Calculated properties

| Formula | Space group | Functional | Result |
|---|---|---|---|
| Sc₄GeTe₄ | C2/m | r²SCAN+rVV10 | elastic constant (C46) -4.7 GPa |
| La₂PtAl₆Ge₄ | R-3m | DFT (r2SCAN) | electrons per atom (filled shells, Al 3p) 1.9; band centre from the Fermi level (filled shells, Al 3p) -4.36 eV; electrons per atom (filled shells, Ge 4s) 1.3; band centre from the Fermi level (filled shells, Ge 4s) -9.06 eV; electrons per atom (filled shells, Ge 4p) 3.1; band centre from the Fermi level (filled shells, Ge 4p) -3.13 eV |
| K₃Y₃ZrSe₈ | R-3m | r²SCAN+rVV10 | distance to the next valence band 0.00 eV |
| weberite-type Na₂MgCrF₇ | - | hybrid DFT (HSE06) | sizes of the largest moments within atomic spheres (Cr) 2.43 μB |
| Rb₇Au₄H | C2/m | DFT (r2SCAN) | mean Bader charge (Rb) 0.70 e; mean Bader charge (Au) -1.04 e; mean Bader charge (H) -0.76 e |
| AgMg₃Cl₈ | C2/m | r²SCAN+rVV10 | mean Bader basin volume (Ag) 16.2 Å³; mean Bader basin volume (Mg) 5.5 Å³; mean Bader basin volume (Cl) 29.6 Å³ |
| C38H18O12S2 | P-1 | r²SCAN+rVV10 | formation energy -0.2 eV per atom |
| Y₃CuAl₅ | P-62m | DFT (r2SCAN) | resistivity times mean free path along worst axis 25.0 ×10⁻¹⁶ Ω m² |